Computed values

Q: What does GFN1-xTB (tight binding) give for Al3 As1 P2 (Imm2, No. 44) (under uniaxial strain of +1% in the [001] direction)?
A: The E_strain is 0.433 meV atom⁻¹ and the σ_uniaxial (tensile > 0) is 0.656 GPa.

Q: What does RPBE give for LaCd2Ge2 (P-3m1)?
A: The calculated band-gap energy is 0.00 eV.

Task: estimate the PBE+D3(BJ) result for Ga4 S1 Se2 Te1 (P3m1, No. 156) (biaxially strained by -3% in the (0001) plane).
Answer: calculated band-gap energy 0.39 eV

Task: estimate the PBEsol result for a two-dimensional (2D) nanosheet of Al5 In1 Se3 Te3 (isotropic in-plane strain of +2%).
Answer: me* 0.25 m0

Q: What does PBE give for Be3 Cd1 S2 Te2 (R3m, No. 160)?
A: The direction-averaged hole mass mh (harmonic mean) is 0.363 m0, the Voigt–Reuss–Hill shear modulus is 31.95 GPa, the Hill Young's modulus EH is 81.44 GPa, the elastic tensor component C11 is 101.7 GPa and the elastic tensor component C12 is 39.64 GPa.

Q: What does PBEsol give for Sr2HfNbO6 (P4/mmm) (on the lattice of Sr2TiNbO6)?
A: The mean distance to the closest neighbouring atom is 2.132 Å and the mean bond length between the Hf site and its 6 nearest neighbours is 1.991 Å.

Task: estimate the SevenNet-l3i5 (machine-learned potential) result for Ba2 Hf1 O6 Zr1 (P4/mmm, No. 123).
Answer: bulk elastic modulus 153 GPa

Task: estimate the PBEsol result for Ge7 Si1 (Pmm2, No. 25) (biaxially strained by -1.5% in the (100) plane).
Answer: E_strain 5.423 meV atom⁻¹ and mean in-plane stress σ∥ (positive = tensile) -2.577 GPa

Task: estimate the PBEsol result for Be3 S3 Se1 Zn1 (R3m, No. 160).
Answer: calculated band-gap energy 1.37 eV

Task: estimate the PBE result for Cd6S3Se2Te (P4/mmm) (at 8 GPa) (remark: doubtful).
Answer: density of states within about 0.4 eV of the Fermi energy 0.136 states/eV per atom

Q: What does PET-OMat-S (machine-learned potential) give for InGa4AlN6 (Cm) (remark: without LO-TO splitting)?
A: The highest Γ-point phonon frequency is 686 cm-1.

Q: What does PBE give for Cr6 N2 Pd1 Ru1 (P4/mmm, No. 123)?
A: The density ρ is 8.018 g/cm^3, the mean distance to the closest neighbouring atom is 2.070 Å, the a-axis length is 3.820 Å, the cell parameter along the c axis is 7.770 Å and the mean bond length between the Cr site and its 2 nearest neighbours is 1.925 Å.

Q: What does mBJ give for GaBN2 (P3m1)?
A: The calculated band-gap energy is 4.21 eV.

Task: estimate the LDA result for Ge1 O8 Si3 (C2/m, No. 12) (biaxially strained by +1.5% in the (100) plane).
Answer: direction-averaged hole mass mh (harmonic mean) 1.281 m0

Task: estimate the PBE result for Mn1 Ni1 Pd1 Pt1 (Pmmm, No. 47) (at a pressure of 8 GPa).
Answer: maximum distance from Pt to its first-shell neighbors 2.701 Å and dilatation ΔV/V -4.022 %

Task: estimate the mBJ result for KNbS3 (R3m).
Answer: me* 0.48 m0

Q: What does PBE give for C1 O4 Sn1 (R-3m, No. 166) (at a pressure of 8 GPa)?
A: The calculated band-gap energy is 0.00 eV.

Q: What does r2SCAN give for Re1 S4 Zr1 (P-6m2, No. 187) (remark: doubtful: it includes the strain energy of another functional's geometry)?
A: The ΔHf is -0.93 eV atom⁻¹.

Task: estimate the GFN1-xTB (tight binding) result for Mo3 S6 Se2 Ta1 (Imm2, No. 44) (under uniaxial strain of +1% in the [100] direction).
Answer: density of states within about 0.4 eV of the Fermi energy 0.356 states/eV per atom

Q: What does PBEsol give for Ba2 Bi1 O6 Ta1 (P4/mmm, No. 123)?
A: The ΔHf is -2.49 eV atom⁻¹.

Task: estimate the HSE06@PBE result for Cd2 S3 Zn1 (P3m1, No. 156) (cell parameters taken from Cd2ZnSe3).
Answer: calculated minimum vertical band gap 1.688 eV

Q: What does PBEsol give for C3 Ta2 Zr1 (P2_1/m, No. 11) (under uniaxial strain of +1% in the [001] direction)?
A: The density of states within about 0.4 eV of the Fermi energy is 0.288 states/eV per atom, the E_strain is 1.584 meV atom⁻¹ and the σ_uniaxial (tensile > 0) is 4.438 GPa.

Q: What does r2SCAN+D3(BJ) give for Cu1 Hf2 La1 O6 (P4/mmm, No. 123)?
A: The ΔHf is -3.09 eV atom⁻¹.

Task: estimate the PBEsol result for B1 N2 Sc1 (P3m1, No. 156) (remark: doubtful).
Answer: me* 0.91 m0